Simulation summary

compound; space group; case; theory; local moment on the As atom (charge +2, in its PAW sphere) [μB]
HZO (HfZrO4); P-1, #2; As incorporated on the O sublattice, an ordered alloy, on the 2i site with 1 Hf + 2 Zr + 1 O neighbours at a mean 2.20 Å; r2SCAN meta-GGA; 0.30